{"formula": "monoclinic La4N2SSe2", "sg": "C2/m, no. 12", "xc": "r2SCAN", "directionally averaged hole effective mass (harmonic mean) [m₀]": 0.661}
{"formula": "Nb2WSiGe5", "sg": "C2", "xc": "r2SCAN", "D_calc [g/cm^3]": 9.057, "mean nearest-neighbour distance [Å]": 2.611, "lattice parameter a [Å]": 4.884, "lattice parameter b [Å]": 8.532, "lattice constant c [Å]": 6.695, "conventional-cell β [°]": 90.10}
{"formula": "tetragonal ScBiSe", "sg": "P4/nmm, no. 129", "case": "neutral H at an interstitial site (H_i), 24-atom cell, from the pure elements", "xc": "LDA", "remark": "doubtful: it includes the strain energy of another functional's geometry", "E_f [eV]": 0.1}
{"formula": "Mg7CuO8", "sg": "P4/mmm", "xc": "HSE06", "remark": "doubtful: a missing or small moment may come from starting with too little spin, or none", "electronic density of states near the Fermi level (within about 0.4 eV) [states/eV per atom]": 0.082}
{"formula": "trigonal Sr2TeI2", "sg": "P-3m1, no. 164", "case": "Te-site Sb (Sb_Te), 1 in 7", "xc": "LDA", "net spin magnetic moment per cell [μB]": 1, "maximum local spin moment [μB]": 0.523}
{"formula": "rhombohedral CrTiSiN", "sg": "R3m, no. 160", "xc": "PBEsol", "heat of formation [eV/atom]": -0.8}
{"formula": "Hf2CoAl8", "sg": "P4/mmm", "case": "Zr substituting for Hf, 1 in 8", "xc": "LDA", "electronic density of states near the Fermi level (within about 0.4 eV) [states/eV per atom]": 0.381}
{"formula": "CrCuAl", "sg": "P4/nmm", "case": "(001) surface, 8.4 Å film", "xc": "PBEsol", "electronic density of states near the Fermi level (within about 0.2 eV) [states/eV per atom]": 0.617}
{"formula": "orthorhombic MgB4", "sg": "Pnma, no. 62", "case": "B-site S (S_B) (6-fold site), 1 in 32", "xc": "r2SCAN", "lattice parameter a [Å]": 5.400, "lattice parameter b [Å]": 4.405, "lattice constant c [Å]": 7.798, "average distance from the dopant site to its 6 nearest neighbors [Å]": 2.308, "ΔV_atom/V_atom [%]": 4.312}
{"formula": "CsScS2", "sg": "P63/mmc", "case": "(11-20) surface, 5.7 Å film", "xc": "r2SCAN+rVV10", "surface energy γ [J/m^2]": 0.7}
{"formula": "MnZn2O3", "sg": "Cc", "case": "neutral Zn vacancy (site 2 of 2), 36-atom cell", "xc": "r2SCAN+rVV10", "net spin magnetic moment per cell [μB]": 2, "maximum local spin moment [μB]": 4.126}
{"formula": "tetragonal Hg3SeTe2", "sg": "I-4m2, no. 119", "case": "(100) slab, 9.1 Å film", "xc": "PBEsol", "ionization energy [eV]": 5.0}